Formula  Symmetry  Case  Method  Remark  Result
amorphous In-Zn-O with In:Zn = 5:1  -  O atom (bonded to 4 In; 2.97 Å from the defect) at interstitial H (charge -1; as a hydroxyl; nearest metals In at 2.6 Å, In at 2.7 Å, In at 2.7 Å, In at 3.0 Å and In at 3.1 Å)  LAK on r2SCAN geometries  such values missed their lab check; a learned potential made the glass; it may ionize in a larger cell; metals trap two of the electrons, and in HSE06 such forms are almost never as stable as charge +1; includes a lasting rearrangement of the glass  quadrupole coupling C_Q of ¹⁷O -1.86 MHz
amorphous mixed oxide of indium, gallium and zinc in the atomic proportions 3:2:1  -  Ga atom (bonded to 5 O; to 4 O without the defect; 3.65 Å from the defect) at interstitial H (charge -1; as a hydroxyl; nearest metals Ga at 2.4 Å, Ga at 2.5 Å, In at 2.6 Å, In at 2.9 Å and Ga at 3.3 Å)  r2SCAN  such values missed their lab check; a learned potential made the glass; metals trap two of the electrons, and in HSE06 such forms are almost never as stable as charge +1  quadrupole coupling C_Q of ⁷¹Ga -13.0 MHz; field-gradient asymmetry η 0.25
H-covered Ge(110) with one adatom bound to each topmost Ge  -  etch step (*Ge)(*GeH)2Ge(OH) + H2O(g) → (*Ge)(*GeH)Ge(OH)2 + *GeH2 (H2O breaking the Ge-Ge chain bond), 1.36 nm² cell  r2SCAN+rVV10  -  Ge-O distance at the transition state (a bond that the reaction forms) 1.91 Å; Ge-H distance at the transition state (a bond that the reaction forms) 1.79 Å; O-H distance at the transition state (a bond that the reaction breaks) 1.19 Å; Ge-Ge distance at the transition state (a bond that the reaction breaks) 3.55 Å; lower bound on the transition state's imaginary frequency 679 cm-1
Co substituting for Ti at the coincidence interface of C54 TiSi2(001) with Ti-terminated TiN(111)  -  one solute atom per 1.38 nm², matched at 7:19 surface cells, rotated by 4.2°, TiN strained by -3.1% and -3.6%, with a the shortest axis and c the longest  PBEsol  the same calculation in r2SCAN missed its lab check; an idealized interface, with no sites tried inside the TiN; the host has moments that may be an artifact; the interface was relaxed in a higher electronic state; the fracture surfaces are metastable; the conductor would break within itself first  Rice-Wang change in the work of separation per solute atom (negative if embrittling) (solute on the TiN fracture surface) 2.08 eV
gaseous Cr(CO)4(CNMe)⁺  -  quartet, cation of: tetracarbonyl(methyl isocyanide)chromium  ωB97X-D3(BJ)  a ground state's spin is unsure  zero-point energy 2.163 eV
interstitially incorporated Rh in H-containing amorphous SiBCN (8% H)  -  charge +1, mean over cells  r2SCAN  the glass is a bond-switching model; the guest binds to a flaw of the glass in some cells; charge or spin leaves the guest in some cells; an electronic state is unsure  Bader charge of Rh (at the start of migration) -0.25 e; net spin moment (at the start of migration) 0.0 μB; distance from Rh to its nearest atom (at the start of migration) 1.98 Å; strain energy of the glass (at the start of migration) 1.62 eV
an O vacancy with 2 N in place of 2 O beside it near the interface of amorphous La2O3 on amorphous SiO2  -  1.8 Å into the amorphous La2O3 from interface 1  r2SCAN  one site in one model; a metastable level in HSE06; involves a charge at which two N have bonded as N2 or its anion; the defect moves or rebonds away from this site; includes a wider rearrangement of the stack; an unsure charge correction; the same calculation in HSE06 missed its lab check  transition level above valence band of amorphous La2O3 (+4/+3) 1.84 eV; transition level above valence band of amorphous La2O3 (+3/+2) 1.97 eV
anatase polymorph of TiO2 with 2 Mg and 4 Sb incorporated substitutionally at Ti sites for every 12 formula units  -  lowest arrangement found, stress-free, space group P-1  r2SCAN+rVV10  not checked against measurements  largest displacement of O from its ideal site 0.11 Å
hydroxylated (001) surface of monoclinic HfO2 with 7.6 bridging OH groups per nm²  -  Hf atom (bonded to 4 Cl, and to 3 O of the surface) of intact adsorbed HfCl4, coverage 0.95 per nm²  HSE06 ΔSCF on r2SCAN+rVV10 geometries  its lab check passed, but had no case like this; partly dissociated, with a bond stretched by over 18%; less sure for a transition metal in a compound  core-level Hf 4f7/2 binding-energy shift (relative to the substrate's own line) 0.61 eV
parallel bilayer of GaSe-type InTe in AbbA BccB stacking  -  sites lettered from the bottom, anions in capitals  optB86b-vdW  not checked against measurements  valence band maximum relative to the vacuum above -5.237 eV; conduction band minimum relative to the vacuum above -4.260 eV
low-density amorphous InGaZnO4 (5.24 g/cm³)  -  O atom (bonded to 1 In, 1 Ga and 2 Zn; 3.11 Å from the defect) at an O vacancy holding one H (charge -1; as H on metal; the missing O was bonded to 2 In and 1 Zn; nearest metals In at 1.5 Å, In at 1.8 Å, Zn at 2.1 Å, Ga at 3.3 Å and Zn at 3.5 Å)  r2SCAN  such values missed their lab check; a learned potential made the glass; it may ionize in a larger cell; metals trap two of the electrons, and in HSE06 such forms are almost never as stable as charge +1  quadrupole coupling C_Q of ¹⁷O 1.68 MHz; field-gradient asymmetry η 0.57
solid Li(C17H35N4) (C17H35N4 has SMILES CCN(CC)CCN=C(C)C=C(C)[N-]CCN(CC)CC)  -  molecular crystal, space group P-1, 4 formula units per primitive cell  rev-vdW-DF2  -  density 1.077 g/cm³
Ga vacancy near the SiO2 interface on both polar faces of GaN  -  5.9 Å into the GaN from interface 1, the Ga face, (0001), of GaN against SiO2, at a site bonded to 4 N  HSE06  one site in one model  net spin moment (charge state -1) 2 μB; shortest distance across the vacancy, N-N (charge state -1) 3.46 Å; largest Hirshfeld spin of one atom, on N (charge state -1) 0.75 μB
substitutionally Cl-doped MgZnO2 (Pmc21, 3.12% of O sites, 1.3×10²¹ cm⁻³)  -  ordered alloy, periodic array of neutral dopants, site beside 2 Mg and 2 Zn, at the undoped r2SCAN lattice, site symmetry m  r2SCAN  not checked against measurements; another form is close in energy, and other methods may prefer it  mean nearest-neighbor distance of Cl 2.412 Å; shortest nearest-neighbor distance of Cl 2.382 Å; longest nearest-neighbor distance of Cl 2.495 Å; displacement of Cl from the lattice site 0.11 Å; mean nearest-neighbor distance of the replaced atom in the undoped host 1.977 Å; mean linear lattice strain if the cell were freed 0.776 %
WC (tungsten monocarbide)  P-6m2  WC-type structure, under a constant hydrostatic pressure of 4 GPa, in tension along [0001], other stresses relaxed, stress and strain counted from the hydrostatic state  PBEsol  -  true tensile stress (at 1% tensile strain) 9.13 GPa; true tensile stress (at 2.5% tensile strain) 22.0 GPa; true tensile stress (at 5% tensile strain) 41.2 GPa; true tensile stress (at 7.5% tensile strain) 57.6 GPa; true tensile stress (at 10% tensile strain) 71.8 GPa; true tensile stress (at 12.5% tensile strain) 83.9 GPa
Si(110), with one H on each top Si atom  -  etch step (*Si)Si(OH)3 + HF(g) → *SiH + SiF(OH)3(g) (HF breaking the last Si-Si back bond; once the site has reacted with 2 H2O), 1.25 nm² cell  rev-vdW-DF2//r2SCAN+rVV10  not checked against measurements; may include the relief of strain in an etched pit  reaction energy (from the separated reactants to the separated products) -2.73 eV; reaction energy (from the separated reactants to the adsorbed products, before desorption) -3.02 eV; desorption energy of the gaseous product 0.28 eV
isolated Mo adatom on monolayer WS2 under 1.5% biaxial tensile strain  -  -  PBEsol  the same calculation in r2SCAN+rVV10 missed its lab check on metal adatoms; the adatom is metastable, as it's lower once it enters or rearranges the surface; functionals disagree on its spin  adsorption energy from the free atom (negative if bound) -1.674 eV
NbN (niobium(III) nitride)  Fm-3m  in tension along [211], other stresses relaxed  r2SCAN  in r2SCAN the structure is unstable, or nearly so, even before it's strained  shortest Nb-N distance (among the unstrained crystal's neighbours, at the highest stress) 2.2 Å; longest Nb-N distance (among the unstrained crystal's neighbours, at the highest stress) 2.52 Å
amorphous mixed oxide of indium, gallium and zinc in the atomic proportions 5:1:6  -  O atom (bonded to 2 In and 1 Zn; to 2 In and 2 Zn without the defect; 2.73 Å from the defect) at an O vacancy holding one H (charge +1; as H on metal; the missing O was bonded to 3 In and 1 Zn; nearest metals Zn at 2.0 Å, In at 2.3 Å, In at 2.4 Å, In at 2.8 Å and In at 2.8 Å)  LAK on r2SCAN geometries  such values missed their lab check; a learned potential made the glass  quadrupole coupling C_Q of ¹⁷O 4.63 MHz
Ni(acac)2/purge/AlH(CH3)2/purge sequence for thermal NiAl ALD on the Al/Ni-terminated NiAl(110) substrate  -  doses: 10 Pa for 2 s then 100 Pa for 10 s, with 5 s purges, acac: acetylacetonate  a mean-field microkinetic model on optB88-vdW//rev-vdW-DF2 (worse than guessing on published processes)  this model missed its lab check; the model has no sink for the precursor's carbon, so any that stays limits growth; saturation is unsure, as dense layers rebuild the surface; the cycles deposit an excess of the co-reactant's metal, with solid C favoured; the co-reactant alone keeps depositing its own metal  net Ni growth per cycle (300 °C) 0.0063 atoms/nm²
splitting of the B(OH)F-OSi(OH)3 cluster (borosilicate glass model) at its B-O linkage by H3PO4 with H3O⁺ participation in aqueous medium  -  3 further explicit waters, etchant at 1 mol/L, its parts already together, associative path  ωB97M-V/SMD//B3LYP-D4  this method missed its lab check; the change with temperature is unreliable  Gibbs energy barrier at 80 °C (largest rise from the reactants or any minimum reached first) 64.3 kJ/mol; log10 of the Eyring rate per bond in s⁻¹ (80 °C, 1 mol/L of preassociated etchant) 3.4; Gibbs energy barrier at 160 °C (largest rise from the reactants or any minimum reached first) 80.6 kJ/mol; log10 of the Eyring rate per bond in s⁻¹ (160 °C, 1 mol/L of preassociated etchant) 3.2
SnS-type SnGeSSe monolayer in which Ge and Se sit on the upper side and Sn and S on the lower side  -  in a form that is relaxed from a start with the two planes slid opposite ways, and the metals close together between the chalcogens, on the polar form's lattice  PBEsol  not checked against measurements  energy relative to the polar form 256.08 meV per 4-atom cell
V2N (divanadium nitride)  P-31m  one F atom captured by the N monovacancy, the lowest of the inequivalent N sites, F next to 6 V, including the vacancy's formation, F taken from HF with release of H2, removed N referred to the pure element  RPBE on rescaled r2SCAN geometries  not checked against measurements  solution energy (without zero-point energy) 4.55 eV; solution energy (with zero-point energy from r2SCAN) 4.50 eV
Al (aluminium)  Fm-3m  Si-F complex (substitutional Si and off-center substitutional F on two Al sites), 108-site supercell, 4.48 Å apart, on lattice sites 4.88 Å apart, sharing 1 host neighbour, F beside 3 Al  PBEsol on rescaled r2SCAN geometries  the same calculation in r2SCAN missed its lab check on indium's pairs in Cu and Ag; may include binding to the vacancy beside F  binding energy (positive if they attract) 0.021 eV
2H-molybdenum(IV) telluride  P63/mmc  H interstitial  DD-RSH-CAM  -  distance from the H atom to its nearest neighbour, Mo (charge +1) 1.99 Å; distance from the H atom to its nearest neighbour, Mo (charge 0) 1.88 Å
sapphire (aluminum(III) oxide)  -  Ni interstitial, charge +3, spin 1/2, about Ci symmetry, nucleus: Al with 6 O at 1.80 to 2.12 Å, 2.85 Å from the atom with the most spin, mean of 2 alike  HSE06  -  quadrupole coupling eQVzz/h of ²⁷Al 3.06 MHz; field-gradient asymmetry η 0.82; net spin on the atom (in its Voronoi cell) -0.001 electrons
Cu (copper)  Fm-3m  ordered alloy with Pb substituting for 1 of 16 Cu atoms, neutral Cu15Pb cell of symmetry Im-3m, in tension along [110], other stresses relaxed  r2SCAN  -  volume change (at 10% tensile strain) 1.0 %
the reaction Al(C2H5)3* → Al(C2H5)2* + C2H5* on Al-terminated θ-CuAl2(001) precovered with 1.1 iPr-amd per nm²  -  1.83 nm² cell, iPr-amd: N,N'-diisopropylacetamidinate  harmonic transition-state theory on optB88-vdW//rev-vdW-DF2  the same calculation in rev-vdW-DF2 missed its lab check on clean surfaces' barriers; no saddle was found on the path; may be too fast, as any rise to the separated fragments isn't counted  log10 of the reaction probability per collision from the gas (300 °C, if the layer doesn't block it) 0.0
amorphous SiO2 with a surface concentration of 1.4 free –OH sites/nm²  -  etch step (*O)2Si(OH)2 + H2O(g) → (*O)Si(OH)3 + *OH (H2O breaking the Si-O back bond, with a neighbouring group of the surface as the proton's relay; once the site has reacted with 1 H2O), at the Si that starts bonded to O at 1.61, O at 1.63, O at 1.63 and O at 1.64 Å, whose 1.63 Å bond breaks, 1.45 nm² cell  RPBE//r2SCAN+rVV10  not checked against measurements; one patch of a glass that a learned potential made; one site of one small amorphous model; other bonds change too; the surface is metastable, as it has a lower form  reaction energy (from the separated reactants to the product) 1.10 eV
anatase TiO2(001) hydroxylated to 4.7 terminal OH groups/nm²  -  S atom (in CH3O3S; bonded to 3 O and C) of reacted MeSO3H (split into CH3O3S (on Ti) and H (on O)), coverage 0.78 per nm²  HSE06 ΔSCF on r2SCAN+rVV10 geometries  its lab check passed, but had no case like this; the real surface's full reconstruction is left out; other products may be lower  core-level S 2p3/2 binding energy (from the vacuum level of the adsorbate-free surface, calibrated to one measured line) 174.46 eV
step 1,3-cyclohexadiene* → cyclo[CH2CHCHCHCHCH]* + H* on Rh(111) bearing a precoverage of 7.9 CO per nm²  -  1.01 nm² cell, chd: 1,3-cyclohexadiene  RPBE//rev-vdW-DF2  the reactant is unbound in this method, so this means little  activation barrier from the adsorbed reactant 0.37 eV
bare W(110)  -  C atom (in CF; bonded to F, and to 4 W of the surface) of reacted CF2 (split into CF (on W) and F (on W)), coverage 0.88 per nm²  r2SCAN ΔSCF on r2SCAN+rVV10 geometries  not checked against measurements; other products may be lower  core-level C 1s binding-energy shift (relative to C bonded to 2 F in gaseous CF2, after adding the adsorbate-free surface's work function) -8.76 eV; initial-state part of the C 1s shift (relative to C bonded to 2 F in gaseous CF2, after adding the adsorbate-free surface's work function) -2.73 eV; final-state (screening) part of the C 1s shift (relative to C bonded to 2 F in gaseous CF2, after adding the adsorbate-free surface's work function) -6.03 eV